Simulation summary

- TiN(111) capped by 1 ML O in the next-layer N positions, with one in three O bearing H, reaction OH* + BuSH → SBu* + H2O (BuSH = butanethiol), 0.93 nm² supercell: RPBE//r2SCAN+rVV10 (remark: not checked against measurements; the gaseous product is hardly bound there) reaction energy (from the separated reactants to the adsorbed products) 0.96 eV
- reaction Ru(Me-amd)* + H* → Ru* + HMe-amd* on Ru(10-11), HMe-amd: N,N'-dimethylacetamidine, Me-amd: N,N'-dimethylacetamidinate: RPBE//rev-vdW-DF2 (remark: this method puts whole depositions too far uphill) reaction energy (each species adsorbed separately) -0.09 eV